We ran DFT-r2SCAN on Sr2SnO4 [Pbam] and found that its ε(0) is 11.8.